DFT results

We ran r2SCAN on CsCl-type InPd and found that its density is 10.52 g/cm³, its energy above competing phases is 7 meV/atom, its cohesive energy is 3.81 eV/atom and its states at Fermi level is 0.31 per eV per atom.
When Y₂LiNCl₂ (P3̄m1, no. 164) is calculated with r2SCAN+D4, the width of the hyperbolic range of photon energy is 0.74 eV, the chroma C* is 19, the lightness L* is 69, the redness a* is 10, the yellowness b* is 17 and the least plasma energy over polarisations is 0.65 eV.
When VBa₂SbO₆ (Fm3̄m, no. 225) (temperature: 300, grain: 50) is calculated with Boltzmann equation in PET-OMat, on a structure that the potential relaxed and DFT didn't, the mean lattice thermal conductivity in grains of 50 nm at 300 K by the Boltzmann equation in a learned potential is 3.57 W/(m K).
We ran r2SCAN+DMFT at 600 K with J = 1.2 eV and a fixed double counting on CoFe₃As₄ (Pm, no. 6) (j: 1.2, double counting: fixed, bands: r2scan, kelvin: 600) and found that its resistivity's change with a tenth of the assumed scattering rate is 25 % and its paramagnet's electronic thermal conductivity at 600 K by DMFT is 7.4 W/(m K).